The (110) surface of Ba3Zn4Ge2 (C2/m) (8.2 Å film) was studied in r2SCAN meta-GGA, where its work function equals 3.05 eV.
A neutral In-on-Mg antisite (next to 2 In and 10 Mg) in Mg7In (C2/m) (32-atom cell, Mg-rich) was studied in MACE-MPA-0 (machine-learned potential), where its formation energy equals 0.09 eV.